{"compound": "Hf4SiP", "space_group": "P4/mcc", "system": "(101) surface, 8.1 Å film", "method": "r2SCAN+SOC", "work function φ [eV]": 3.40}
{"compound": "CrB-type manganese monoboride (100)", "system": "5.8 Å thick layer", "method": "HSE06", "work function φ [eV]": 3.99}
{"compound": "ordered Ba0.5Sr0.5CuSi", "system": "(11-20)-oriented slab, t ≈ 8 Å, outermost Ba atoms replaced with Cs", "method": "AM05", "work function φ [eV]": 2.49}
{"compound": "Nb5CrMn4 (110)", "space_group": "P4/mmm, #123", "system": "8.6 Å thick layer", "method": "HSE06", "remark": "doubtful", "work function φ [eV]": 4.38}
{"compound": "ScTeSe4", "space_group": "C2/m, #12", "system": "atomically thin sheet, 3 monolayers", "method": "rVV10", "remark": "doubtful: the cells may differ in a second way, such as a distortion that only some of them made, so their differences needn't come from the stated change", "work function φ [eV]": 5.95}
{"compound": "BaAu2SnSb (100)", "space_group": "I-4m2, #119", "system": "9.4 Å thick layer", "method": "HSE06", "work function φ [eV]": 3.67}
{"compound": "Co3PtPd2", "system": "(100) film, about 11 Å thick (on the ordered crystal's own axes), with Ir for the outermost Pd", "method": "PBEsol", "work function φ [eV]": 5.31}
{"compound": "RhNi2Al3 (101)", "space_group": "P4/mmm, #123", "system": "13.8 Å thick layer", "method": "r2SCAN+rVV10", "work function φ [eV]": 4.39}